Simulation summary

Within GGA-PBEsol, Zn substituting for Ag in hcp Ag [P63/mmc] (1 in 36) (remark: doubtful) is found to have an electronic DOS in a window of about ±0.4 eV centered on the Fermi energy of 0.264 states/eV per atom.